1. CaBe2Ge2-type ThCo₂P₂(100) slab, 8.0 Å film: DFT (r2SCAN) (remark: doubtful: it includes the strain energy of another functional's geometry) surface energy 1.61 J m-2
2. monoclinic K₂IBr₃ (space group C2/m): WC calculated band gap Eg 1.78 eV
3. orthorhombic Si₂GeSn(100) slab (space group Fmm2), 12.1 Å film, hydrogen-capped: DFT (r2SCAN) ionization potential (IP) 4.58 eV
4. monoclinic AlSiP (space group Cm): r2SCAN+D4 average volume per atom 20.3 Å³ per atom
5. NaGaO₂, slab model of the (010) surface, about 7 Å thick, with K for the outermost Na: hybrid DFT (HSE06) electron affinity (EA) 1.95 eV
6. tetragonal Co₂NiAg (space group P4/mmm), palladium on the nickel site, 1 in 8: DFT (r2SCAN) density of states N(E) averaged over approximately EF ± 0.4 eV 0.909 states/eV per atom, near-EF spin polarization -69.61 %, net μ_spin per cell 36.09 μ_B, highest spin magnetic moment among all atomic sites 2.061 μ_B
7. hexagonal Sc₆MoAs₂(10-10) slab (space group P-62m), 18.8 Å film: hybrid DFT (HSE06) calculated band gap Eg 0.00 eV
8. Sc4Co2Au, (0001) film, about 14 Å thick (on the ordered crystal's own axes): DFT (PBEsol) work function φ 2.75 eV
9. Fr2TlTaO4 (space group Imm2), neutral Tl vacancy, 32-atom cell, from the pure elements: DFT (r2SCAN) formation energy 1.93 eV
10. rhombohedral YScPd₄Sn₂(11-20) slab (space group R-3m), 4.6 Å film: hybrid DFT (HSE06) work function φ 3.42 eV
11. rhombohedral Nb₆Cu₇(10-11) slab (space group R-3m), 4.2 Å film: DFT (PBEsol) density of states N(E) averaged over approximately EF ± 0.2 eV 0.798 states/eV per atom
12. hexagonal CaLa₂Ag₆(10-10) slab (space group P6/mmm), 21.4 Å film: vdW-DF-cx density of states N(E) averaged over approximately EF ± 0.2 eV 0.707 states/eV per atom
13. LaNiRuGe2 (space group I-4m2), (100) surface, 8.1 Å film: HISS (remark: doubtful: the cells may differ in a second way, such as a distortion that only some of them made, so their differences needn't come from the stated change) density of states N(E) averaged over approximately EF ± 0.2 eV 0.247 states/eV per atom
14. Ga₄Te₂SeS, two-dimensional structure: DFT (r2SCAN) electron affinity (EA) 3.86 eV
15. monoclinic Nb₄Ru₅Ni(100) slab (space group C2/m), 13.4 Å film: SG4 calculated band gap Eg 0.00 eV
16. hexagonal Hf₅In₃ (space group P6₃/mcm), zirconium on the hafnium site (8-fold site), 1 in 20: DFT (PBEsol) density of states N(E) averaged over approximately EF ± 0.4 eV 0.866 states/eV per atom
17. rhombohedral Ba₂LaRuO₆ (space group R-3): DFT-LDA (remark: not the ground state; doubtful: the moment doesn't fit the electron count, so bands are partly filled on this k-mesh) calculated HOMO-LUMO gap 0.000 eV
18. monoclinic LaBS₃(100) slab (space group P2₁/m), 15.1 Å film: hybrid DFT (HSE06) mean NN distance 2.022 angstrom, film thickness t from the outermost nuclear positions 13.51 angstrom, smallest interatomic separation 1.790 angstrom
19. monoclinic BaSrRu₂Ir₂O₁₂ (space group C2): DFT (PBEsol) average volume per atom 14.2 Å³ per atom
20. orthorhombic SrMg₂O₃(100) slab (space group Immm), 6.7 Å film: HISS+SOC electron affinity (EA) 1.70 eV
21. tetragonal PdNi₂Zn₃ (space group P4/mmm): hybrid DFT (HSE06) (remark: doubtful: it includes the strain energy of another functional's geometry) formation energy per atom -0.40 eV atom⁻¹
22. Ca2BiSbO6 (space group R3), Sn substituting for Bi, 1 in 4: DFT (r2SCAN) ΔE_sub 0.14 eV
23. trigonal CoPt₂Ni₃(11-20) slab (space group P3m1), 6.6 Å film: hybrid DFT (HSE06) (remark: doubtful: it includes the strain energy of another functional's geometry) surface energy 1.91 J m-2
24. cubic BaIr₂(001) slab (space group P4₃32), 6.7 Å film: DFT (r2SCAN) surface energy 1.38 J m-2